First-principles data

SiBrCl* → SiBr* + Cl* on the Si-terminated (10-11) surface of hexagonal MoSi2
functional: rev-vdW-DF2
remark: not checked against measurements
energy change of the surface reaction, each species adsorbed on its own: -0.48 eV

the reaction Rh(C2H4)2(acac)* → Rh(C2H4)2* + acac* on Rh(111), acac: acetylacetonate
functional: RPBE//rev-vdW-DF2
remark: this method puts whole depositions too far uphill
energy change of the surface reaction, each species adsorbed on its own: -0.17 eV

the reaction CH3NC(CH3)NCH* + O* → CH3NC(CH3)NC* + OH* on Cu(111)
functional: optB88-vdW//rev-vdW-DF2
remark: not checked against measurements
energy change of the surface reaction, each species adsorbed on its own: -0.43 eV

reaction CNH* → CN* + H* on Al/Ni-terminated NiAl(110) precovered with 6.4 CN per nm², A = 0.94 nm²
functional: optB88-vdW//rev-vdW-DF2
remark: not checked against measurements; the layer rearranges into a higher form than its reference, and a lower one may exist
energy change of the surface reaction, each species adsorbed on its own: 0.23 eV

step from cyclo[C(CHCH)CHCHCHCH]* and O* (initial state) to cyclo[C(CHC)CHCHCHCH]* and OH* (final state) on the Mo(110) facet
functional: r²SCAN+rVV10//rev-vdW-DF2
remark: not checked against measurements
energy change of the surface reaction, each species adsorbed on its own: 0.86 eV

amorphous InGaZnO4 with 6.9 OH/nm², reaction O-H* + O-BCl2* → (O)2BCl* + HCl (later ligand exchange; following O-H* + BCl3 → O-BCl2* + HCl; the grafted B is bonded to one O and one OH of the surface), surface supercell of 1.16 nm²
functional: HSE06-D3(BJ)//r²SCAN+rVV10
remark: not checked against measurements; one patch of a glass that a learned potential made; the initial surface has a lower form
reaction energy ΔE_r to the isolated products: 0.57 eV
ΔE_r to the adsorbed product state, prior to desorption: 0.08 eV

the reaction HCOOH* → HCO* + OH* on Ru(10-15) precovered with 0.6 cymene per nm², 1.69 nm² cell, cymene: p-cymene
functional: r²SCAN+rVV10//rev-vdW-DF2
remark: not checked against measurements; an adsorbed state may be short-lived; the search may have missed a lower arrangement of the layer
energy change of the surface reaction, each species adsorbed on its own: -1.05 eV

SiH3OCH3_ads → SiH2OCH3_ads + H_ads on silicon-terminated TaSi2(10-12)
functional: rev-vdW-DF2
remark: not checked against measurements; the surface itself rearranges
energy change of the surface reaction, each species adsorbed on its own: -0.53 eV

the reaction cyclo[CH2CH2CHCHCH]* → CpH* + H* on Al-terminated γ-TiAl(110)
functional: rev-vdW-DF2
remark: not checked against measurements
energy change of the surface reaction, each species adsorbed on its own: 0.00 eV

the reaction cyclo[C(CH3)(O)CHCHCHCH]* → CH3C(O)CHCHCHCH* on Ir(111)
functional: optB88-vdW//rev-vdW-DF2
remark: not checked against measurements
energy change of the surface reaction, each species adsorbed on its own: -0.11 eV

amorphous Al2O3 with 7.2 OH/nm², reaction O-[C4H12NSi]* + MoF6 → O-MoF5* + [C4H12NSi]F at a full inhibitor layer of bis(dimethylamino)dimethylsilane (bound by SiMe2(NMe2)2 + H* → SiC4H12N* + C2H7N; 1.8 per nm²), supercell area of 1.11 nm²
functional: HSE06-D3(BJ)//r²SCAN+rVV10
remark: not checked against measurements; its electronic state is in doubt; one patch of a glass that a learned potential made; the slab has a lower form
energy of the adsorbed products relative to the separated reactants: -1.28 eV

otherwise clean Si(001)-2×1 under −3.0% in-plane strain, reaction SiH2Cl* → SiH2* + Cl* (decomposition of an adsorbed fragment; the group's Cl moves to a surface Si atom that is three or more bonds from its site, and its Si atom bonds to a surface Si atom that is two bonds from its site) at the two atoms of one dimer (Si-SiH2Cl and Si-Cl), surface supercell of 2.22 nm²
functional: RPBE//r²SCAN+rVV10
remark: not checked against measurements
reaction energy for forming the product at the most favorable site found: -0.70 eV

reaction of adsorbed NH3 with adsorbed I to form adsorbed NH2 and adsorbed HI on the Si-terminated (111) facet of NiSi2
functional: rev-vdW-DF2
remark: not checked against measurements
energy change of the surface reaction, each species adsorbed on its own: 1.12 eV

SiH3SiH2SiH2* dissociation to SiH3SiH2* + SiH2* on Mo5Si3(110)-Si
functional: optB88-vdW//rev-vdW-DF2
remark: not checked against measurements; a bond is so stretched that an adsorbate may be little more than its pieces
energy change of the surface reaction, each species adsorbed on its own: -0.71 eV

amorphous HfO2 with 6.7 OH/nm², reaction [C4H9S]* + Hf(NMe2)4 → NMe2* + [C4H9S]Hf(NMe2)3 (Hf(NMe2)4 = tetrakis(dimethylamido)hafnium) at a full inhibitor layer of butanethiol (bound by BuSH + OH* → C4H9S* + H2O; 3.3 per nm²), less one molecule per cell,, supercell area of 1.19 nm²
functional: rev-vdW-DF2//r²SCAN+rVV10
remark: not checked against measurements; one patch of a glass that a learned potential made; other bonds change too
overall energy change of reaction from isolated reactants to isolated products: 0.37 eV

CH3CH2CHC_ads → CH3CHCHC_ads + H_ads on silicon-terminated NbSi2(10-12)
functional: r²SCAN+rVV10//rev-vdW-DF2
remark: not checked against measurements
energy change of the surface reaction, each species adsorbed on its own: -0.36 eV